When 1L-GaS on a Sc(0001) electrode is calculated with r2SCAN+rVV10 with HSE06 band edges (remark: the sheet didn't stay whole; this method failed a lab check: a barrier's change between two contacts, against spectra), the n-type barrier height is 1.46 eV and the p-type barrier height is 1.81 eV. When cubic Dy$_2$O$_3$(110) grown on tetragonal CsAuCl$_3$(112) is calculated with r2SCAN+rVV10, the interfacial work of separation is 0.411 J/m², the minimum distance across the interface d$_{min}$ is 2.77 Å and the interface dipole potential step ΔV is -0.819 eV. When the orthorhombic MoO$_3$(100)/tetragonal ZrO$_2$(101) interface, coincidence cell 3 is calculated with r2SCAN+rVV10 with HSE06 band edges, the hole barrier from MoO$_3$ into ZrO$_2$ is -1.63 eV and the electron barrier from ZrO$_2$ into MoO$_3$ is -4.12 eV. When the hexagonal CdBr$_2$(0001)/cubic BeTe(111)B interface is calculated with r2SCAN+rVV10 with HSE06 band edges, the hole barrier from CdBr$_2$ into BeTe is -1.87 eV and the electron barrier from BeTe into CdBr$_2$ is -0.369 eV. When tetragonal Nb$_4$N$_5$(100) grown on hexagonal InN(0001)B, coincidence cell 2 is calculated with r2SCAN+rVV10 (remark: this method failed a lab check: work of separation), the interfacial work of separation is 3.36 J/m². When hexagonal V$_2$AlC(0001)/tetragonal Zr$_3$GeO$_8$(101) is calculated with r2SCAN+rVV10 with HSE06 band edges (remark: this method failed a lab check: a barrier's change between two metals on one substrate), the n-type barrier height is 0.917 eV and the p-type barrier height is 4.80 eV. When cubic Cu(100)/orthorhombic BiGaO$_3$(001), coincidence cell 3 is calculated with r2SCAN+rVV10 with HSE06 band edges (remark: this method failed a lab check: a barrier's change between two metals on one substrate), the n-type barrier height is 0.535 eV and the p-type barrier height is 2.41 eV. We ran r2SCAN+rVV10 with HSE06 band edges on the cubic ZnAl$_2$S$_4$(100)/rhombohedral B(01$\bar{1}$2) interface, coincidence cell 2 and found that its hole barrier from ZnAl$_2$S$_4$ into B is -1.46 eV and its electron barrier from B into ZnAl$_2$S$_4$ is -0.0974 eV. We ran r2SCAN+rVV10 on tetragonal ZrGeO$_4$(103) grown on hexagonal BN(0001) and found that its interfacial work of separation is 0.420 J/m², its minimum distance across the interface d$_{min}$ is 1.59 Å and its interface dipole potential step ΔV is -0.449 eV. We ran r2SCAN+rVV10 with HSE06 band edges on the trigonal SrMg$_2$As$_2$(10$\bar{1}$1)/orthorhombic CsPbBr$_3$(010) interface, coincidence cell 2 and found that its hole barrier from SrMg$_2$As$_2$ into CsPbBr$_3$ is 0.903 eV and its electron barrier from CsPbBr$_3$ into SrMg$_2$As$_2$ is 1.09 eV. We ran r2SCAN with hybrid band edges on amorphous Nb0.7Ti0.3O2.35 on GaN (remark: a learned potential made the glass; this method failed a lab check: barrier for electrons) and found that its conduction band offset (CBO, Nb$_{0.7}$Ti$_{0.3}$O$_{2.35}$ relative to GaN) is 0.715 eV. We ran r2SCAN+rVV10 on cubic HfIr$_3$(100) grown on trigonal BaSb$_2$O$_6$(10$\bar{1}$2), coincidence cell 2 (remark: this method failed a lab check: work of separation) and found that its interfacial work of separation is 2.63 J/m². We ran r2SCAN+rVV10 on cubic Cu(111) grown on monoclinic Ga$_2$Se$_3$(010), coincidence cell 2 (remark: this method failed a lab check: work of separation) and found that its interfacial work of separation is 1.33 J/m². We ran r2SCAN with HSE06 band edges on a Bi/Si(110) Schottky contact and found that its n-type barrier height is 0.601 eV and its p-type barrier height is 0.518 eV. When tetragonal TaMoN(001)/tetragonal Ba$_2$ZrS$_4$(001) is calculated with r2SCAN+rVV10 with HSE06 band edges (remark: this method failed a lab check: a barrier's change between two metals on one substrate), the n-type barrier height is -0.454 eV and the p-type barrier height is 1.82 eV. When Zr$_3$AlN (Cmcm) is calculated with r2SCAN, the atomic volume is 17 Å³/atom. We ran r2SCAN+rVV10 on trigonal Tm$_2$O$_2$S(0001) grown on orthorhombic SrTa$_2$O$_6$(101) and found that its interfacial work of separation is 0.886 J/m², its minimum distance across the interface d$_{min}$ is 2.19 Å and its interface dipole potential step ΔV is 1.01 eV. We ran r2SCAN+rVV10 with HSE06 band edges on the cubic CuI(110)/orthorhombic ScAlO$_3$(100) interface, coincidence cell 2 and found that its hole barrier from CuI into ScAlO$_3$ is 3.14 eV and its electron barrier from ScAlO$_3$ into CuI is -0.836 eV. When 1L-MoSi$_2$N$_4$ on a Sc(0001) electrode is calculated with r2SCAN+rVV10 with HSE06 band edges (remark: this method failed a lab check: a barrier's change between two contacts, against spectra), the n-type barrier height is -0.118 eV and the p-type barrier height is 2.49 eV. When cubic Ta(100) grown on tetragonal TeO$_2$(101) is calculated with r2SCAN+rVV10 (remark: this method failed a lab check: work of separation), the interfacial work of separation is 4.09 J/m². When In0.3125Ga0.6875P/GaP0.5Sb0.5 on GaAs(001) is calculated with HSE06 with spin–orbit coupling, the electron barrier from In$_{0.3125}$Ga$_{0.6875}$P into GaP$_{0.5}$Sb$_{0.5}$ is 0.0837 eV, the hole barrier from In$_{0.3125}$Ga$_{0.6875}$P into GaP$_{0.5}$Sb$_{0.5}$ is -0.792 eV, the calculated E$_g$(In$_{0.3125}$Ga$_{0.6875}$P) is 1.96 eV and the calculated E$_g$(GaP$_{0.5}$Sb$_{0.5}$) is 1.25 eV. We ran r2SCAN+rVV10 on tetragonal NbPd$_3$(112) grown on trigonal BaMg$_2$Sb$_2$(0001) (remark: this method failed a lab check: work of separation) and found that its interfacial work of separation is 1.85 J/m². We ran r2SCAN+rVV10 on cubic SrMg(110) grown on tetragonal Ca$_4$P$_2$O(001) and found that its minimum distance across the interface d$_{min}$ is 2.72 Å and its interface dipole potential step ΔV is 0.945 eV. We ran r2SCAN+rVV10 on cubic PdCu$_3$(110) grown on rhombohedral NaInS$_2$(10$\bar{1}$4) and found that its minimum distance across the interface d$_{min}$ is 2.25 Å and its interface dipole potential step ΔV is 0.695 eV. When the monoclinic TaON(11$\bar{1}$)/rhombohedral KBrO$_3$(11$\bar{2}$0) interface is calculated with r2SCAN+rVV10 with HSE06 band edges, the hole barrier from TaON into KBrO$_3$ is 1.47 eV and the electron barrier from KBrO$_3$ into TaON is -0.240 eV. When cubic Ag(100) grown on cubic CaS(100), coincidence cell 2 is calculated with r2SCAN+rVV10, the minimum distance across the interface d$_{min}$ is 2.63 Å and the interface dipole potential step ΔV is 1.37 eV. We ran r2SCAN+rVV10 on cubic ZnRh$_2$O$_4$(111) grown on orthorhombic BaCO$_3$(001) and found that its interfacial work of separation is 1.48 J/m², its minimum distance across the interface d$_{min}$ is 2.03 Å and its interface dipole potential step ΔV is 1.81 eV. We ran r2SCAN+rVV10 on tetragonal NiF$_2$(101) grown on orthorhombic GeSe(100) and found that its interfacial work of separation is 0.368 J/m², its minimum distance across the interface d$_{min}$ is 2.59 Å and its interface dipole potential step ΔV is 0.276 eV. We ran r2SCAN+rVV10 with HSE06 band edges on the monoclinic V$_2$O$_5$(001)/hexagonal Zr$_2$N$_2$S(0001) interface and found that its hole barrier from V$_2$O$_5$ into Zr$_2$N$_2$S is -2.31 eV and its electron barrier from Zr$_2$N$_2$S into V$_2$O$_5$ is -0.906 eV. We ran r2SCAN+rVV10 on trigonal La$_2$O$_3$(0001) grown on GaSe(0001) (P$\bar{6}$m2) and found that its interfacial work of separation is 0.406 J/m², its minimum distance across the interface d$_{min}$ is 3.49 Å and its interface dipole potential step ΔV is 0.231 eV. When the cubic LaP(100)/cubic Ge(100) interface is calculated with r2SCAN+rVV10 with HSE06 band edges, the hole barrier from LaP into Ge is -0.838 eV and the electron barrier from Ge into LaP is -1.43 eV. When cubic Cu(110) grown on cubic HfO$_2$(110), coincidence cell 4 is calculated with r2SCAN+rVV10, the minimum distance across the interface d$_{min}$ is 2.02 Å and the interface dipole potential step ΔV is 1.20 eV.